Calculated properties

| formula | system | method | remark | result |
|---|---|---|---|---|
| clean InP(110) surface | surface In atom (bonded to 3 P, and to O of the adsorbate; 0.5 Å below the adsorbate-free surface's top heavy atom) beside intact adsorbed H2O, coverage = 0.68/nm2 | HSE06 ΔSCF on r2SCAN+rVV10 geometries | its lab check passed, but had no case like this | In 3d5/2 relative binding energy (substrate line set to zero) 0.15 eV |
| bare 4H-polytype SiC(11-20) | In atom (in CH3In; bonded to C, and to C and Si of the surface) of reacted InMe3 (split into CH3In (on C and Si), CH3 (on Si) and CH3 (on C)), coverage = 0.93/nm2 | HSE06 ΔSCF on r2SCAN+rVV10 geometries | not checked against measurements; other products may be lower | In 3d5/2 core-level shift vs. In bonded to 3 C in gas-phase TMIn -1.00 eV |
| bixbyite In2O3 exposing an adsorbate-free (111) plane | surface In atom (bonded to 5 O, and to Cl of the adsorbate; 0.8 Å below the adsorbate-free surface's top heavy atom) beside reacted ZrCl4 (split into Cl3Zr (on In and O) and Cl (on In)), coverage = 0.56/nm2 | HSE06 ΔSCF on r2SCAN+rVV10 geometries | its lab check passed, but had no case like this; other products may be lower | In 3d5/2 relative binding energy (substrate line set to zero) -0.10 eV |
| β-Si3N4(10-10) surface with 4.5 NH2 and 4.5 NH groups per nm² | In atom (bonded to 3 C, and to N of the surface) of intact adsorbed InMe3, coverage = 0.76/nm2 | PBEsol ΔSCF on r2SCAN+rVV10 geometries | not checked against measurements | In 3d5/2 core-level shift vs. In bonded to 3 C in gas-phase TMIn -2.51 eV |
| α-cristobalite SiO2(101) with 4.9 OCH3 per nm² | In atom (in C2H6In; bonded to 2 C, and to O of the surface) of reacted InMe3 (split into C2H6In (on O) and C2H6 (with CH3 from the slab, with no bond to the surface)), coverage 0.61 per nm² | PBEsol ΔSCF on r2SCAN+rVV10 geometries | not checked against measurements; other products may be lower | In 3d5/2 core-level shift vs. In bonded to 3 C in gas-phase TMIn -0.98 eV |
| amorphous InGaZnO4 with a surface OH density of 6.9 nm⁻² | In atom (in ClHInO; bonded to O and Cl, and to 3 O of the surface) of the adsorbed product of the step O-InCl2* + H2O → O-InCl(OH)* + HCl (earlier: InCl3 monomer binds at O-H and loses Cl as HCl), coverage = 0.86/nm2 | PBEsol ΔSCF on r2SCAN+rVV10 geometries | not checked against measurements; one small patch, and a learned potential made the glass; the surface is metastable, as it has a lower form; the product may have lower forms | EB(In 3d5/2) − EB(In 3d5/2 of In bonded to 3 Cl in gas-phase InCl3) -3.42 eV |
| clean InAs(110) surface | surface In atom (bonded to 3 As, and to N of the adsorbate; 0.3 Å below the adsorbate-free surface's top heavy atom; one of 2 alike) beside the adsorbed product of the step N2H4 → NHNH2* + H* (N2H4 dissociates at a bond to H), coverage = 0.64/nm2 | PBEsol ΔSCF on r2SCAN+rVV10 geometries | its lab check passed, but had no case like this; the product may have lower forms | In 3d5/2 relative binding energy (substrate line set to zero) -0.04 eV |
| hydroxylated α-Al2O3(0001), with 15.3 bridging OH per nm² | In atom (bonded to 6 O, and to O of the surface) of intact adsorbed In(acac)3, coverage 0.73 per nm² | HSE06 ΔSCF on r2SCAN+rVV10 geometries | not checked against measurements | core-level In 3d5/2 binding-energy shift (relative to In bonded to 6 O in gaseous In(acac)3) -0.26 eV |